Simulation summary

Lu<sub>2</sub>TeO<sub>6</sub> (P2<sub>1</sub>2<sub>1</sub>2, #18) by DFT (r2SCAN) → high-frequency dielectric constant ε<sub>∞</sub> (r2SCAN) 3.72